Simulation summary

[MS-PBEl] Hf4RhPd3 (Pm), Zn substituting for Pd (site 2 of 3), 1 in 12 (remark: doubtful: it includes the strain energy of another functional's geometry): ΔE_sub = 1.27 eV
[DFT-r2SCAN] orthorhombic Ti3GeC (Cmcm, #63), (110) facet, 9.1 Å thin film: E_surf = 2.58 J m⁻²
[optB88-vdW] PtCu4 (I4/mmm), (110) surface, 7.7 Å film: N(E) within ~0.2 eV of EF = 0.387 states/eV per atom
[PBEsol+D3(BJ)-ATM] trigonal NpH3 (P-3m1, #164), neutral neptunium-site vacancy, cell size N_atoms = 48: N(E) within ~0.4 eV of EF = 0.940 states/eV per atom, electron spin polarization in an energy window around EF = 5.20 %, net magnetic moment of the simulation cell (spin only) = 2.433 μB, largest on-site spin moment = 2.870 μB
[r2SCAN+rVV10] 2H ε-GaSe, titanium at the gallium position (site 1 of 2), 1-in-16 replacement: net magnetic moment of the simulation cell (spin only) = 1 μB, largest on-site spin moment = 0.784 μB
[SOGGA] Pd3Sn (I4/mmm), (100) surface, 6.1 Å film (remark: doubtful: it includes the strain energy of another functional's geometry): E_surf = 1.67 J m⁻²
[DFT-PBEsol] In3Al3P4Sb2 (P1), neutral In-on-Sb antisite (next to 1 Al and 3 In), 24-atom cell: computed energy gap between occupied and unoccupied states = 0.000 eV
[DFT-r2SCAN] monoclinic Ni4Ti4Ge3Si5 (Pm, #6), manganese at the nickel position (site 1 of 4), 1-in-8 replacement: ΔE_sub = 0.87 eV